DFT results

NaCl (#160), -1.5% (11-20) biaxial strain; PBEsol+D3; effective mass of electrons 0.48 m0
MgPb2Zn3Te6 (#156); PBEsol+D3(BJ); effective mass of electrons 0.45 m0
Zn7Se6Te (R3m); WC; effective mass of electrons 0.09 m0
Cs6AgAuS2 (#187); DFT-r2SCAN; effective mass of electrons 0.59 m0
YScGaN3 (#44); DFT-r2SCAN; effective mass of electrons 0.39 m0
ScNbO4 (#65), -1.6% uniaxial deformation along [100]; DFT-r2SCAN; effective mass of electrons 0.90 m0
Na2MgSiS4 (#121); DFT-PBEsol; effective mass of electrons 0.26 m0
Li2TaNbO6 (#44); DFT-r2SCAN; effective mass of electrons 0.58 m0